Calculated properties

A two-dimensional structure of Zr$_2$VWSe$_8$ was studied in r2SCAN (remark: not the ground state), where its workfunction equals 5.35 eV.
Within PET-MAD-S 1.6 (machine-learned potential), tetragonal Ag$_2$MgGeS$_4$ (I$\bar{4}$) is found to have a G$_{Hill}$ of 14.93 GPa, a polycrystalline Young's modulus (Hill) of 41.06 GPa, an elastic constant C$_{11}$ of 67.84 GPa, an elastic constant C$_{12}$ of 49.26 GPa, an elastic constant C$_{13}$ of 48.19 GPa and an elastic constant C$_{33}$ of 64.17 GPa.
Within r2SCAN, monoclinic In$_2$GaAlO$_6$ (Cm) (remark: doubtful: it includes the strain energy of another functional's geometry) is found to have a heat of formation of -2.17 eV/atom.
Within LDA, trigonal Cd$_6$S$_3$Se$_2$Te (P31m) (-1.5% uniaxial strain along [1-100]) is found to have a strain energy per atom of 0.917 meV atom⁻¹ and a σ$_{uniaxial}$ (tensile > 0) of -0.730 GPa.